Computed values

HSE06 gives Zr substituting for Ga adjacent to a vacancy on the Ga sublattice in wurtzite gallium nitride (lowest-energy state along the hop path) (remark: a rival form or path lies close; not checked against measurements) a lowest principal value of the force dipole tensor at defect charge q = -2, Fermi level at the top of the valence band (positive when it dilates the crystal) of 1.6 eV, an intermediate principal value of the elastic dipole tensor (positive = expansive) for charge state -2, Fermi level at the VBM of 13.6 eV and a P_max(q = -2, E_F = E_VBM), largest eigenvalue of the elastic dipole tensor (positive = expansion) of 15.2 eV.
HSE06-D3(BJ)//r2SCAN+rVV10 gives the reaction GeH4(g) + Cl* → H* + GeH3Cl(g) (exchange with a surface group; the two bonds swap partners) at a surface Si atom on Si(111) surface with Cl termination (1.15 nm² slab cell) (remark: not checked against measurements) an activation energy from the adsorbed state of 2.13 eV, a transition state energy with respect to the isolated reactants of 1.94 eV, a backward barrier from the adsorbed products of 2.03 eV and a ΔE‡_overall, largest rise from any state to a subsequent one, desorption step included of 2.13 eV.
RPBE + harmonic transition-state theory on rescaled rev-vdW-DF2 geometries and vibrations predicts that diffusion of H toward the bulk at the Al-terminated θ-CuAl2(001) surface (the most weakly bound atom of an adsorbed layer of 9.6 H atoms/nm² (7 per cell), with the others left on the surface, from its most stable site on the surface to that up to 2.15 Å deep, no tunneling) (remark: not checked against measurements; the saddle leads to a state with another adatom moved) has a log₁₀ rate constant (s⁻¹) at 200 °C of 6.2, a log₁₀ rate constant (s⁻¹) at 300 °C of 7.4 and a log₁₀ rate constant (s⁻¹) at 400 °C of 8.3.
RPBE//rev-vdW-DF2 gives the reaction Ru(acac)2(CO)2* → Ru(acac)(CO)2* + acac* on Ru(0001) (acac: acetylacetonate) (remark: this method puts whole depositions too far uphill) a reaction energy at infinite separation of the adsorbed species of -0.88 eV.